Simulation summary

Q: What does rev-vdW-DF2 give for the reaction Ru(CH2CHCHCH2)(PhEt)* → Ru(CH2CHCHCH)(PhEt)* + H* on Ru(10-15) precovered with 11.8 H per nm² (1.69 nm² cell, PhEt: ethylbenzene) (remark: this method missed its lab check on clean surfaces' barriers; the barrier may be too low, as DFT didn't follow the whole path; it binds differently on the clean surface)?
A: The energy of the transition state less that on the clean surface, both relative to the gas is 1.44 eV.